| Compound | Space group | Case | Functional | Result |
|---|---|---|---|---|
| SbSe2Br7 | P21/m | - | r²SCAN+D4 | density 4.36 g/cm³; energy above competing phases 95 meV/atom |
| hexagonal Sr3Pt2Sn3 | P-62m | - | r2SCAN meta-GGA | calculated band gap 0.0 eV |
| orthorhombic Cs2CuP | Cmcm | - | HSE06 hybrid DFT | volume 34 Å³ per atom |
| monoclinic Na2LaGdTe4 | P2/m | - | r²SCAN+rVV10 | net moment 0.0 μB per atom |
| cubic LaRh2In | Fm-3m | - | DFT (PBE) | energy of formation -0.6 eV per atom |
| orthorhombic DyNiO3 | Pnma | - | DFT (PBE) | shear modulus 72 GPa; Young's modulus 190 GPa |
| rhombohedral NaSrAgC4 | R3m | - | r2SCAN meta-GGA | energy of formation 0.2 eV per atom |
| monoclinic NiRuAs4 | C2/m | - | r2SCAN meta-GGA | density 7.62 g/cm³; cohesive energy 4.06 eV/atom |
| monoclinic LiMo2SbO8 | C2/c | - | r2SCAN meta-GGA | volume 12 Å³ per atom |
| monoclinic Pb2AlF7 | Cc | - | DFT (PBE) | density 6.06 g/cm³; energy above competing phases 20 meV/atom; cohesive energy 4.56 eV/atom |
| monoclinic B2S3Cl2 | P21 | - | r²SCAN+D4 | calculated least direct gap 3.73 eV |
| MoSeI | F-43m | - | r2SCAN meta-GGA | volume 25 Å³ per atom |
| tetragonal HfMnRh2 | P4/mmm | - | r2SCAN meta-GGA | net moment 0.0 μB per atom |
| cubic Mn6BeZnC2 | Fm-3m | - | r2SCAN meta-GGA | volume 12 Å³ per atom |
| RbSrCl3 | Pnma | - | r2SCAN meta-GGA | electronic permittivity by r2SCAN 2.42 |
| hexagonal NiCN2 | P63/mmc | element: Ni | PBEsol+U+V | mean U by linear response 8.34 eV; mean V to the ligands by linear response 1.08 eV; d share of the valence-band top by PBEsol+U+V 7 % |
| NaCl-type YP | - | - | DFT (PBE) | bulk modulus 86 GPa |
| cubic MgTiRh6B | F-43m | - | r2SCAN meta-GGA | energy of formation -0.6 eV per atom |
| orthorhombic Ta4O7Cl5 | Cmmm | start: HSE06 | G0W0@HSE06 | least direct gap by G0W0 from HSE06 3.06 eV; excess of the least direct gap over the band gap by G0W0 from HSE06 0.10 eV |
| GdTiSi | P4/nmm | - | DFT (PBE) | shear modulus 46 GPa; Young's modulus 116 GPa |
| Pb2FeSbO6 | Amm2 | - | r²SCAN+U | largest atomic moment 3.86 μB; magnetisation 0.00 T; lead of parallel spins over the best other order -226 meV per magnetic atom |
| hexagonal Zr2Mo3B14 | P-6m2 | - | r2SCAN meta-GGA | calculated band gap 0.0 eV |
| rhombohedral Pb2In2Sb2Te3 | R-3m | - | r²SCAN+rVV10 | density 6.47 g/cm³; energy above competing phases 73 meV/atom; cohesive energy 3.02 eV/atom |
| trigonal Na3Co4S8 | P-3m1 | - | DFT (PBE) | volume 17 Å³ per atom |